crystal, system, method, remark, average I nearest-neighbor distance [Å], shortest nearest-neighbour bond length at the iodine atom [Å], max. I NN distance [Å], deviation of the iodine position from the ideal site [Å], mean undoped-host bond length at the substitution site [Å]
InGaZnO4 (R3m) with I on 2.78% of the O sites (1.4×10²¹ cm⁻³), "crystal with Ga and Zn in separate layers, periodic array of neutral dopants, site beside 1 Ga and 3 Zn, at the undoped r2SCAN lattice, site symmetry m", r2SCAN, not checked against measurements; the cell's shape limits the site symmetry, 2.553, 2.537, 2.597, 0.36, 1.988